With CCSD(T)//ωB97X-D3(BJ), we obtain for the gas-phase dissociative ionization e⁻ + Ti(vinyl)Cl3 → TiCl3 + C2H3⁺ + 2 e⁻ (remark: not checked against measurements; some of this molecule's thresholds have a large triples correction) a thermodynamic threshold (T = 0 K) of 11.34 eV.
Calculations on the gas-phase dissociative electron attachment e⁻ + SiCl2(OH2) → SiCl(OH2)⁻ (as loosely held pieces) + Cl with B2GP-PLYP-D3(BJ)//ωB97X-D3(BJ) (remark: not checked against measurements) yield a thermodynamic threshold (T = 0 K) of 3.25 eV.